First-principles data

Crystal	Space group	Case	Method	Remark	Result
amorphous In-Ga-Zn oxide (In:Ga:Zn = 5:1:6)	-	metal with the most spin at interstitial H (charge 0; with a neutral H atom or a hole on O)	DFT-r2SCAN	a learned potential made the glass; the isotropic part lacks core polarization; such forms are almost never the stable ones; most sites ionize in HSE06	isotropic ⁶⁷Zn hyperfine coupling (mean over 9 sites where that is Zn) -40.0 MHz; isotropic ⁶⁷Zn hyperfine coupling (lowest of 9 sites where that is Zn) -82.0 MHz; isotropic ⁶⁷Zn hyperfine coupling (highest of 9 sites where that is Zn) 5.0 MHz; scatter (1σ) of the isotropic ⁶⁷Zn hyperfine coupling (over 9 sites where that is Zn) 25 MHz; isotropic ⁶⁷Zn hyperfine coupling (mean over the 3 sites where it's bonded to 3 O and 1 H) -18.0 MHz; isotropic ⁶⁷Zn hyperfine coupling (mean over the 6 sites where it's bonded to 4 O and 1 H) -51.0 MHz
gas-phase ion-pair formation e⁻ + OsMe4 → OsMe3⁺ + CH3⁻ + e⁻	-	-	ωB97M-V//ωB97X-D3(BJ)	not checked against measurements	Eth (thermochemical, 0 K) 10.01 eV
CH3CHO adsorbed on Ru(0001)	-	-	r2SCAN+rVV10//rev-vdW-DF2	the same calculation in rev-vdW-DF2 missed its lab check	chemisorption or physisorption energy (negative if bound) -1.44 eV; formation energy E_f with respect to gaseous CH4, H2O and H2 1.43 eV
α-GaN	-	As_N-V_N associate, global-minimum configuration found for each charge state	DFT-r2SCAN	not checked against measurements	defect relaxation volume for q = 0 14.6 Å³; slope of the defect formation energy versus biaxial strain in the (001) plane (tensile positive) for charge state 0 -241 meV/%; minimum ∂E_form/∂ε over orientations, uniaxial tension along [100] with lateral relaxation, charge state 0 -107 meV/%; highest slope of formation energy vs. tensile strain among defect orientations, uniaxial stress along [100], charge 0 -29 meV/%
the gas-phase dissociative electron attachment e⁻ + IrH(PF3)3 → Ir(PF3)3 + H⁻	-	-	B2GP-PLYP-D3(BJ)//ωB97X-D3(BJ)	not checked against measurements	Eth (thermochemical, 0 K) 2.95 eV
amorphous InGaZnO4 with a low mass density of 4.75 g cm⁻³	-	O atom (neighbours Ga at 1.88 Å (which has 4 O), In at 2.07 Å (5 O), In at 2.12 Å (5 O); 2.76 Å from the defect) at an O vacancy holding one H (charge +1; as H on metal; the missing O was bonded to 2 Ga and 1 Zn; nearest metals Zn at 2.0 Å, Ga at 2.5 Å, Ga at 3.3 Å, In at 3.6 Å and In at 3.7 Å)	LAK on r2SCAN geometries	such values missed their lab check; a learned potential made the glass; includes a lasting rearrangement of the glass	C_Q (e²qQ/h) of ¹⁷O 4.98 MHz; quadrupolar asymmetry 0.52
AFE Pbca ZrO2 containing substitutional N (6.25% of anion sites) and compensating O vacancies (3.12% of O sites)	-	no external stress, supercell composition Zr32O58N4	DFT-r2SCAN	not checked against measurements	theoretical band gap (counting any defect levels) 3.62 eV
Pca2_1 Hf0.5Zr0.5O2 (001) slab in vacuum (6 cation layers)	-	polar axis c, Hf and Zr in alternate planes, at -3% biaxial strain, with 1 × (OH⁻ added on the positive face and H⁺ added on the negative face) per 25 Å² cell	PBEsol on r2SCAN+rVV10 geometries	not checked against measurements	surface energy σ (mean of both faces, relative to the equally strained crystal and free H2O at 0 K) 1.20 J/m2; energy relative to the bulk monoclinic (P21/c) phase without strain and free H2O at 0 K 450.6 meV per cation; E_bulk(parent crystal, same strain) − E_bulk(monoclinic P21/c, unstrained) 141.2 meV per cation
amorphous In2O3	-	In atom (bonded to 5 O; to 4 O without the defect; 3.60 Å from the defect) at an O vacancy (charge +2; the missing O was bonded to 4 In; nearest metals In at 2.2 Å, In at 2.3 Å, In at 2.3 Å, In at 2.7 Å and In at 3.6 Å)	DFT-r2SCAN	such values missed their lab check, which had only other elements; a learned potential made the glass; includes a lasting rearrangement of the glass	QCC C_Q for In-115 -204 MHz; quadrupolar asymmetry 0.61
non-crystalline Ga-Zn oxide of metal composition Ga:Zn = 1:1	-	O atom (neighbours Ga at 1.86 Å (which has 4 O), Ga at 1.88 Å (3 O), Zn at 1.96 Å (4 O); 3.07 Å from the defect) at an O vacancy (charge +1; the missing O was bonded to 2 Ga and 1 Zn; nearest metals Ga at 1.8 Å, Zn at 2.5 Å, Ga at 2.7 Å, Zn at 3.6 Å and Ga at 3.7 Å)	HSE06 on r2SCAN geometries	a learned potential made the glass; this form is never the stable one in HSE06	s-projected atomic spin population (PAW sphere) 0.008 electrons; np↑ − np↓ within the atomic PAW sphere 0.052 electrons
the aqueous equilibrium [HfF2(H2O)6]²⁺ + F⁻ ⇌ [HfF3(H2O)5]⁺ + H2O	-	-	DLPNO-CCSD(T)/CBS//B3LYP-D4 plus ωB97M-V/SMD solvation with no outer waters	the same calculation in ωB97M-V/SMD missed its lab check; the method's mean absolute error on like measurements is 9.5 log units; a structure keeps a stray imaginary mode	log K for binding at 25 °C 25.6
gas-phase dissociative electron attachment e⁻ + AlMe2(dmp) → AlMe2⁻ + dmp	-	dmp: 3-dimethylaminopropyl	PBE0-D3(BJ)//ωB97X-D3(BJ)	not checked against measurements	Eth (thermochemical, 0 K) 3.41 eV
sinoite (Si2N2O)	-	B_Si center, charge -1, C1 symmetry, local vibrational mode: the highest of 3, mostly of atoms other than the defect's B, in a phonon gap	HSE06 at r2SCAN's lattice	its lab check passed, but had no case like this	harmonic wavenumber 853 cm-1
aqueous cleavage of the Si-C bond of Si(OH)3-CH2SiH3 (a cluster model of SiC or SiCO) by water (helped by NH3)	-	extra explicit waters: 3, etchant: 1 M, mechanism: associative	ωB97M-V/SMD//B3LYP-D4	this method missed its lab check	reactant complex (RC) electronic energy relative to infinitely separated reactants -44.7 kJ/mol; electronic energy of the first transition structure (Si–O formation accompanied by H transfer) measured from the reactants at infinite separation -2.7 kJ/mol; electronic energy of the adduct intermediate relative to the separated reactants -23.9 kJ/mol; electronic energy of TS2 (Si-C bond cleavage and H transfer) relative to the separated reactants 65.6 kJ/mol; relative electronic energy of the product complex (separated reactants set to zero) -126.4 kJ/mol
OH-terminated a-SiO2, 4.1 OH/nm²	-	etch step (*O)2SiF2 + HCl(g) → (*O)SiClF2 + *OH (HCl breaking the Si-O back bond; once the site has reacted with 1 HF), initial bond lengths at one Si site: Si–F 1.57 and 1.58 Å, Si–O 1.59 and 1.61 Å, cell area 1.45 nm²	ωB97M-V//r2SCAN+rVV10 with a CCSD(T) cluster correction	not checked against measurements; one patch of a glass that a learned potential made; one site of one small amorphous model; the surface is metastable, as it has a lower form	ΔE_ads before reaction (negative if bound) -0.38 eV; reaction energy relative to the separated reactants 0.09 eV
otherwise H-covered Si(001)-2×1	-	reaction Si2H6(g) → Si2H5* + H* (dissociative adsorption) at the two atoms of one dimer (bare Si and bare Si), 2.36 nm² cell	HSE06-D3(BJ)//r2SCAN+rVV10	r2SCAN+rVV10 missed its lab check on barriers	Ea from the adsorbed state 0.16 eV; saddle-point energy relative to the separated reactants -0.49 eV; reverse barrier 2.21 eV; effective energy barrier (largest climb from any state to any later state on the path) 0.16 eV
Pca2_1 HfO2 (001) slab in vacuum (7 cation layers)	-	polar axis along c, clean surfaces, labeled by the as-cut polarization	r2SCAN on r2SCAN+rVV10 geometries	not checked against measurements; the film left that phase as it relaxed, and what it became depends on the search	surface excess energy per unit area relative to the parent crystal, averaged over both sides 1.662 J/m2; E_rel (reference: bulk monoclinic P21/c) 449.9 meV per cation; vacuum level step across the film (positive-polarization side minus negative-polarization side) -0.06 eV
C	Fd-3m	tensile loading in the [111] direction, uniaxial stress state	DFT-r2SCAN	this method missed its lab check	ideal strength in tension (first peak of the true stress vs. strain curve) 86.4 GPa; ideal strength normalized by Young's modulus 0.070
Si(CH3)2(OH)* → Si(CH3)(OH)* + CH3* on Mo(110)	-	-	optB88-vdW//rev-vdW-DF2	the same calculation in rev-vdW-DF2 missed its lab check	activation energy from the adsorbed reactant 0.57 eV
gas-phase abstraction pathway from AlH(CH3)2 + CH3 to AlH(CH2)(CH3) + CH4	-	-	transition-state theory with Eckart tunneling on PBE0-D3(BJ)//ωB97X-D3(BJ)	-	log₁₀[k∞(100 °C)/(cm³ molec⁻¹ s⁻¹)] -16.6; log₁₀[k∞(200 °C)/(cm³ molec⁻¹ s⁻¹)] -15.9; log₁₀[k∞(300 °C)/(cm³ molec⁻¹ s⁻¹)] -15.4; log₁₀[k∞(400 °C)/(cm³ molec⁻¹ s⁻¹)] -15.0
gas-phase oxidative addition Rh(EtCp)(CO) + NH3 → RhH(EtCp)(NH2)(CO)	-	-	transition-state theory with Eckart tunneling on ωB97M-V//ωB97X-D3(BJ)	this method missed its lab check on rates; may be far slower at low pressure; the pair may be trapped as a complex	log₁₀[k∞(100 °C)/(cm³ molec⁻¹ s⁻¹)] -15.2; log₁₀[k∞(200 °C)/(cm³ molec⁻¹ s⁻¹)] -15.0; log₁₀[k∞(300 °C)/(cm³ molec⁻¹ s⁻¹)] -14.8; log₁₀[k∞(400 °C)/(cm³ molec⁻¹ s⁻¹)] -14.6
amorphous In-Ga-Zn oxide (In:Ga:Zn = 2:1:2)	-	H atom (neighbours Zn at 1.66 Å (which has 4 O); nearest O at 2.66 and 2.68 Å) with the most spin in its sphere at interstitial H (charge 0; as H on metal; nearest metals Zn at 1.7 Å, Ga at 3.0 Å, Zn at 3.4 Å, In at 3.4 Å and In at 3.5 Å)	HSE06 on r2SCAN geometries	a learned potential made the glass; the structure isn't a minimum in HSE06; this form is never the stable one in HSE06	s-projected atomic spin population (PAW sphere) 0.277 electrons
bare Pnma-NiSi(010) (shortest cell edge along b)	-	surface Si atom (bonded to 4 Ni and Si, and to Cl of the adsorbate; 0.1 Å above the adsorbate-free surface's top heavy atom; one of 3 alike) beside reacted MoCl5 (split into Cl4Mo (on Ni and Si) and Cl (on Si)), surface coverage 0.89 nm⁻²	PBEsol ΔSCF on r2SCAN+rVV10 geometries	its lab check passed, but had no case like this; the thin slab distorts; the surface is metastable, as it has a lower form; other products may be lower	Si 2p3/2 core-level binding energy relative to EF (calibrated against one experimental peak) 99.97 eV; ΔBE(Si 2p3/2) vs. the substrate peak 0.20 eV
wurtzite-type Al0.67Sc0.33N with magnesium substituted on 2.08% and hafnium on 2.08% of the cation sites	-	zero stress, single Al30Sc16HfMgN48 SQS, monodomain state	DFT-PBEsol	the same calculation in r2SCAN+rVV10 missed its lab check	piezoelectric strain coefficient d33 34.8 pm/V; piezoelectric strain coefficient d31 -12.3 pm/V; piezoelectric strain coefficient d15 -2.4 pm/V; piezoelectric strain coefficient d33,f of a laterally clamped film, along c 16.12 pm/V
gas-phase dissociative electron attachment e⁻ + tfac → CH3C(O)CHCCF3⁻ + O	-	parent molecule: the neutral radical of the trifluoroacetylacetonato ligand	PBE0-D3(BJ)//ωB97X-D3(BJ)	not checked against measurements	Eth (thermochemical, 0 K) 2.95 eV
the gas-phase dissociative ionization e⁻ + MoCp(allyl)(CO)2 → MoCp(CO)2⁺ + allyl + 2 e⁻	-	-	PBE0-D3(BJ)//ωB97X-D3(BJ)	not checked against measurements; a ground state's spin is unsure	Eth (thermochemical, 0 K) 10.27 eV
ZnS	F-43m	slip by 1/2[1-10] on (111), in the shuffle set	LDA on r2SCAN geometries	not checked against measurements	unstable stacking fault energy γ_usf with in-plane relaxation also allowed 867 mJ/m²
A15 HgZr3	-	crystal structure from r2SCAN	LAK + Boltzmann transport with a constant mean free path	the same calculation in r2SCAN missed its lab check	ordinary Hall coefficient for ωcτ ≪ 1 at 295 K (RH < 0 for electrons) 2.80 ×10⁻¹⁰ m³/C
the aqueous cleavage of the Ga-O bond of Ga(OH)2(H2O)-OZn(OH)(H2O)2 (a cluster model of an oxide of In, Ga, Zn or Sn, such as IGZO or ITO) by F⁻	-	3 further explicit waters, etchant at 1 mol/L, a path on which the metal first binds the new group	r2SCAN-D4/SMD//B3LYP-D4	this method missed its lab check; the metal has fewer neighbors than in many solids, so may react far more easily than its film; the metal may hold too few waters; ωB97M-V's barriers on metals are below measured ones; forms with a further bridge, which can be much lower, were left out	maximum Gibbs energy rise from the reactants or any minimum to a later transition state at 25 °C 25.9 kJ/mol; log10 of the reaction rate per bond in 1/s from the Eyring equation at 25 °C with 1 M etchant 8.3
w-AlN	-	B_Al-V_Al associate, charge 0, spin 3/2, about C1 symmetry, nucleus: Al with 4 N at 1.86 to 1.93 Å, 3.57 Å from the atom with the most spin	r2SCAN on HSE06 geometries	the isotropic part lacks core polarization	a_iso(²⁷Al) -8.78 MHz; axial part b of the aluminum-27 hyperfine interaction (A∥ = A_iso + 2b) 0.31 MHz
α-Al2O3	-	V_Al center, total magnetization (μB): 3 for q = +2, 2 for q = +1	DD-r2SCAN	the same atoms are lower as another defect; such values missed their lab check	emission FWHM at 0 K for electron capture in charge state +2 0.82 eV
bare RuAl(110)	-	C atom (bonded to 3 H and C; one of 3 alike) of intact adsorbed tBuNH2, coverage 1.00 per nm²	RPBE ΔSCF on r2SCAN+rVV10 geometries	not checked against measurements	core-level C 1s binding-energy shift (relative to C bonded to 3 H and C in gaseous tBuNH2, after adding the adsorbate-free surface's work function) -1.04 eV